{"formula": "monoclinic KNaAg₂C₂O₆", "sg": "Cm", "xc": "r²SCAN", "crystal density [g/cm^3]": 4.05, "atomisation energy per atom [eV/atom]": 4.69}